{"compound": "Mn2GeC", "space_group": "P63/mmc", "system": "(0001) surface, ending in half a plane of Ge over Mn", "method": "r2SCAN", "E_vac − EF [eV]": 5.18}
{"compound": "V3AsTe3", "space_group": "P63/m", "system": "(21-31) surface, ending in V over Te", "method": "r2SCAN", "half the trace of the surface stress tensor (tensile positive) [N/m]": 0.1}
{"compound": "(Ga₀.₉₃₇₅Sc₀.₀₆₂₅)₂O₃", "space_group": "C2/m", "system": "chemically disordered alloy", "method": "HSE06", "calculated Eg (with SOC) [eV]": 4.28, "calculated smallest direct band-gap energy Eg,dir [eV]": 4.39}
{"compound": "HfSiO4", "space_group": "I41/amd", "system": "F on O's site next to a vacancy of O", "method": "PBE0", "pair binding energy (positive if bound) for (F_O-V_O)³⁺ formed from F_O⁺ + V_O²⁺ [eV]": 0.27, "pair binding energy (positive if bound) for (F_O-V_O)⁺ formed from F_O⁺ + V_O⁰ [eV]": 0.48}